Computed values

DFT-r2SCAN predicts that a (100) slab of Tb₁₁Ni₄In₉ (Cmmm) (spin polarization neglected) has a WF of 2.96 eV.